Computed values

| crystal | symmetry | case | method | remark | result |
|---|---|---|---|---|---|
| AlEt3 adsorbed on bare NiAl(110) | - | intact molecule, surface coverage 1.08 nm^-2 | r²SCAN+rVV10 | - | shortest Al–Al adsorbate–surface bond 2.70 angstrom; shortest bond from adsorbate Al to surface Ni 2.66 angstrom; shortest bond from adsorbate C to surface Al 2.19 angstrom; largest change in d(Al–C) from the free to the adsorbed molecule 0.267 angstrom |
| amorphous In-Ga-Zn oxide (In:Ga:Zn = 2:1:1) | - | O atom (neighbours Ga at 1.89 Å (which has 4 O), Ga at 1.91 Å (4 O), In at 2.17 Å (5 O); 3.03 Å from the defect) at an O vacancy (charge +1; the missing O was bonded to 3 In; nearest metals In at 1.8 Å, In at 2.1 Å, In at 2.3 Å, In at 3.1 Å and Ga at 3.3 Å) | LAK on r²SCAN geometries | a learned potential made the glass; it may ionize in a larger cell; this form is never the stable one in HSE06 | s contribution to the local spin moment in the PAW sphere 0.011 electrons; p contribution to the atom's net spin in its projector augmented-wave (PAW) sphere 0.051 electrons |
| gaseous c-C4H7F | - | name: fluorocyclobutane | ωB97X-D3(BJ) | - | bond length r(C-F) 1.386 angstrom; length of the shortest C-H bond 1.089 angstrom; longest bonded C–H distance 1.094 angstrom; r_min(C–C bond) 1.531 angstrom; largest bonded C–C distance 1.550 angstrom |
| hydroxylated m-ZrO2(-111) at a bridging OH coverage of 4.5 nm⁻² | - | N atom (in C7H11HfN; bonded to 2 C and Hf, and to Zr of the surface) of the adsorbed product of the step O-H* + O-Hf(C5H5)(NMe2)2* → (O)2Hf(C5H5)(NMe2)* + HNMe2 (earlier: HfCp(NMe2)3 binds at O-H and loses NMe2 as HNMe2), adsorbate coverage of 0.75 per nm² | r²SCAN+rVV10 | the product may have lower forms | smallest bonded N–C distance 1.46 angstrom; maximum N–C bond length 1.47 angstrom; bonded N–Hf distance 2.12 angstrom; nitrogen–zirconium bond distance to the surface 2.65 angstrom; z − z(top heavy atom of the adsorbate-free surface) 1.4 angstrom |
| polar orthorhombic (Pca21) Hf0.5Zr0.5O2 with Y on 3.12% of the cation sites, Sc on 3.12% of the cation sites and compensating vacancies on 1.56% of the O sites | - | stress-free, one quasi-random Hf15Zr15YScO63 cell | LDA | - | orientationally averaged static dielectric constant, clamped cell 22.6; κ along the long axis a (static, fixed strain) 19.8; b-axis static k value at fixed strain 24.2; static dielectric constant parallel to the polarization axis c at constant strain 23.7 |
| hexagonal TaN | P-6m2, No. 187 | vacancy-mediated migration of cobalt, replacing nitrogen, with a nitrogen-site vacancy as its partner | r2SCAN | not checked against measurements; a lower path may be missing; activation energies built on it missed their lab check | barrier to migration parallel to the (001) plane 4.00 eV; highest saddle-point energy for solute jumps, relative to the most stable solute–vacancy pair 4.00 eV |
| the reaction Mo(cyclo[CCHCHCHCHCH])* → Mo* + cyclo[CCHCHCHCHCH]* on Mo(111) | - | - | RPBE//rev-vdW-DF2 | no saddle was found on the path | barrier along the proposed path, relative to the adsorbed reactant 1.26 eV |
| orthorhombic TiSi | Pnma, No. 62 | (1 1 0) face, outer planes as cut: Si/Si/Ti/Ti at depths of 0.0/0.3/0.7/1.2 Å, axes: 6.5 × 3.6 × 5.0 Å | r²SCAN+rVV10//rev-vdW-DF2 | not checked against measurements | surface energy γ (at mid-range chemical potentials) 2.25 J/m2 |